First-principles data

We ran r²SCAN+rVV10 on Pa1 S4 Sn1 [C2/m] and found that its V/N is 25.9 Å³ per atom.